DFT results

compound & case & theory & remark & iridium 4f7/2 electron binding energy below the Fermi level after calibration against a single experimental peak [eV] & XPS chemical shift of Ir 4f7/2 from the substrate component [eV] \\
\hline
pristine iridium (111) substrate & surface Ir atom (bonded to 9 Ir, and to N and Si of the adsorbate; level with the adsorbate-free surface's top heavy atom) beside reacted trisilylamine (split into H3NSi3 (on Ir) and 6 × H (on Ir)), coverage 0.98 per nm² & RPBE ΔSCF on r²SCAN+rVV10 geometries & its lab check passed, but had no case like this; other products may be lower & 60.79 & -0.02 \\